{"formula": "removal of NH3 from gaseous TiF3(NH3) to leave TiF3", "xc": "PBE0-D3(BJ)//ωB97X-D3(BJ)", "remark": "not checked against measurements", "BDE at 0 K [eV]": 0.99}
{"formula": "gas-phase reaction As(NMe2)3 → As(NMe2)2 + NMe2", "xc": "a collision-limit estimate on r2SCAN-D4//PBE0-D3(BJ)", "remark": "not checked against measurements", "log10 of an upper bound on the high-pressure rate constant in s⁻¹ at 200 °C": -2.7, "log10 of an upper bound on the high-pressure rate constant in s⁻¹ at 300 °C": 1.3, "log10 of an upper bound on the high-pressure rate constant in s⁻¹ at 400 °C": 4.1}
{"formula": "otherwise Cl-covered Si(001) with a (2×1) reconstruction", "case": "reaction SiH2Cl2(g) → SiH2Cl* + Cl* (dissociative adsorption) at the two atoms of one dimer (bare Si and bare Si), 2.36 nm² surface cell", "xc": "transition-state theory on HSE06-D3(BJ)//r2SCAN+rVV10 with a ωB97M-V cluster correction", "remark": "r2SCAN+rVV10 missed its lab check on barriers", "log10 of the reaction rate per free site in s⁻¹ from the gas at 1 Torr and 400 °C": 4.6, "log10 of the reaction rate per free site in s⁻¹ from the gas at 1 Torr and 600 °C": 3.9, "log10 of the reaction rate per free site in s⁻¹ from the gas at 1 Torr and 800 °C": 3.5, "log10 of the reaction rate per free site in s⁻¹ from the gas at 1 Torr and 1000 °C": 3.2, "log10 of the surface reaction rate constant in s⁻¹, starting from the adsorbed state, at 400 °C": 10.5, "log10 of the surface reaction rate constant in s⁻¹, starting from the adsorbed state, at 600 °C": 10.9}
{"formula": "aqueous-phase deprotonation step [Y(OH)3(H2O)4] → [Y(OH)4(H2O)2]⁻ + H2O + H⁺", "xc": "LC-ωPBE-D3(BJ)/SMD//B3LYP-D4 with no outer waters and a literature proton hydration energy", "remark": "the same calculation in ωB97M-V/SMD missed its lab check; the method's mean absolute error on like measurements is 4.1 log units", "pK_a at 25 °C": 13.0}